Calculated properties

With r²SCAN on HSE06 geometries, we obtain for Si on C's site next to interstitial C in 4H-SiC (space group P63mc) (4H polytype, charge +1, spin 1/2, on the quasi-cubic site of C, about Cs symmetry, nucleus: C with 4 Si at 1.85 to 1.89 Å, 3.97 Å from the atom with the most spin, mean of 2 alike) (remark: this charge is never the stable one; in a test radical the isotropic part was over 25% off the all-electron value) an isotropic HFCC for ¹³C of 10.4 MHz and an anisotropic ¹³C HFC A_aniso (A∥ = A_iso + 2A_aniso) of 1.58 MHz.
With HSE, we obtain for a substitutional Zn atom in cubic diamond (C) (charge -1, spin 1/2, about C3v symmetry, nucleus: C with 4 C at 1.53 to 1.55 Å, 2.35 Å from the atom with the most spin, mean of 3 alike) an isotropic HFCC for ¹³C of 29.0 MHz, an anisotropic ¹³C HFC A_aniso (A∥ = A_iso + 2A_aniso) of 4.79 MHz, a Voronoi spin population of the atom of 0.036 electrons, a PAW-sphere s spin population of the atom of 0.005 electrons and an integrated p spin density inside the atomic PAW sphere of 0.024 electrons.